First-principles data

[r2SCAN meta-GGA] barium iron fluoride Ba₇Fe₇F₃₄ in C2/m (remark: the magnetic order is undecided): largest atomic moment = 3.98 μB, magnetisation = 0.07 T, lead of parallel spins over the best other order = -23 meV per magnetic atom